DFT results

At the PET-MAD-S 1.6 (machine-learned potential) level, KClF2 (space group R-3m) shows a C11 of 29.90 GPa, a C12 of 13.61 GPa, a C13 of 15.78 GPa, a C33 of 27.32 GPa and a C44 of -3.65 GPa.